Simulation summary

SrCu2Zn (R-3m)
functional: SevenNet-l3i5 (machine-learned potential)
second-order elastic constant C44: 9.69 GPa
polycrystalline Poisson's ratio ν (Hill average): 0.319
polycrystalline longitudinal elastic wave velocity vl: 3.561 km s⁻¹
polycrystalline transverse sound velocity: 1.836 km s⁻¹
elastic-constant Debye temperature TD: 221.1 K

Li2 Se2 Sr1 (P-3m1, #164)
functional: GGA-PBEsol
lowest zone-center optical phonon frequency (negative if imaginary): 101.0 cm⁻¹
mean phonon thermal conductivity κph at a temperature of 300 K: 8.290 W m-1 K-1
lattice thermal conductivity perpendicular to the c axis at 300 K: 8.725 W m-1 K-1
lattice thermal conductivity κL along c at 300 K: 7.419 W m-1 K-1
isotropic average of the lattice thermal conductivity tensor at 300 K in the absence of isotopic disorder: 8.741 W m-1 K-1
⟨ε∞⟩: 4.937

Ir2ZnGa (P4/mmm), on the lattice of Ir2ZnAl
functional: rev-vdW-DF2
mean density of states in a window of roughly ±0.2 eV centred on EF: 0.216 states/eV per atom
average Fermi velocity: 9.987 10⁵ m/s

Nb1 Ru2 Ta2 W1 (Cmmm, #65), uniaxial [001] strain of +1.5%
functional: GGA-PBEsol
mean atomic volume: 15.9 Å³/atom

Pt2Ge3S2Se3 (R3m), at 0.5 GPa
functional: mTASK
calculated electronic band gap: 0.00 eV

Be1 Cd2 Te4 Zn1 (R3m, #160), ε_biax = +1% in the (0001) plane
functional: PET-OMAD-S (machine-learned potential)
remark: without LO-TO splitting
highest phonon wavenumber at q = 0 (without LO–TO splitting): 460 cm⁻¹

Ga6N3PAs2 (P31m)
functional: PET-OMAD-S (machine-learned potential)
second-order elastic constant C44: 38.31 GPa
polycrystalline Poisson's ratio ν (Hill average): 0.310
hardness (Vickers, empirical estimate): 6.455 GPa
polycrystalline longitudinal elastic wave velocity vl: 5.331 km s⁻¹
polycrystalline transverse sound velocity: 2.797 km s⁻¹
elastic-constant Debye temperature TD: 367.8 K

PbSc2RuO6 (R3)
functional: MACE-MPA-0 (machine-learned potential)
mean atomic volume: 12.9 Å³/atom

Au2 Se1 (P-3m1, #164)
functional: GGA-PBEsol
remark: without LO-TO splitting
highest phonon wavenumber at q = 0 (without LO–TO splitting): 151 cm⁻¹

Fe1 Ti4 (I4/m, #87)
functional: rev-vdW-DF2
mean atomic volume: 15.0 Å³/atom

Ag2 In4 Y1 (P4/mmm, #123)
functional: r²SCAN
mean atomic volume: 23.2 Å³/atom

O8 Si1 Sn2 Zr1 (Cmm2, #35)
functional: r²SCAN
conduction-band effective mass: 0.36 m₀